Simulation summary

1. SrZn2O3 [Immm], -4.5% isotropic strain within the (001) plane: DFT-LDA computed band gap 1.15 eV
2. Cs2TiBr4Cl2 [I4/mmm]: LDA (VWN) computed band gap 1.38 eV